W5Mo4 (C2/m, monoclinic); DFT-HSE06; calculated band gap: 0.00 eV
InNiSb (F-43m, cubic); DFT-r2SCAN; lattice constant a: 6.218 Å; density: 8.159 g/cm³; mean distance to the nearest neighbour: 2.692 Å
ordered Cs0.75Rb0.25Au (Pm-3m, cubic); PET-MAD-S 1.6 (machine-learned potential); shear modulus (Hill average): 6.34 GPa; Young's modulus (Hill average): 15.84 GPa; elastic constant C11: 27.75 GPa; elastic constant C12: 1.90 GPa; elastic constant C44: 3.76 GPa; Poisson's ratio (Hill average): 0.249
powellite (CaMoO4), under biaxial strain of -1% in the (001) plane; optB86b-vdW+U; energy relative to the unstrained cell: 1.710 meV/atom; mean in-plane stress, positive in tension: -1.884 GPa
Mg4CuAl (I422, tetragonal); DFT-r2SCAN; density: 2.693 g/cm³; mean distance to the nearest neighbour: 2.738 Å; mean distance from the Al site to its 10 nearest neighbours: 2.782 Å
TiAuGa (F-43m, cubic), -3.6% (001) biaxial strain, out-of-plane dimension fixed; PBEsol+SOC; calculated band gap: 0.49 eV
ordered CaSn0.5Ge0.5Se2 (P2/m, monoclinic); DFT-r2SCAN (remark: without LO-TO splitting); highest zone-center phonon: 220 cm-1
TaWSi2C4 (P3m1); DFT-HSE06; density of states within about 0.2 eV of the Fermi level: 0.228 states/eV per atom